Task: estimate the r2SCAN+rVV10 result for the ligand transfer O* + SOBr2 → O-SOBr* + Br*, which hands Br to a top Mo atom (originally bonded to 6 O) on bare α-MoO3(010) (1.29 nm² cell) (remark: the slab may be too thin).
Answer: q_Bader(Mo, reacting atom) at the TS 2.71 e, q_Bader(O, reacting atom) at the TS -0.93 e, q_Bader(S, reacting atom) at the TS 1.90 e and q_Bader(Br, reacting atom) at the TS -0.39 e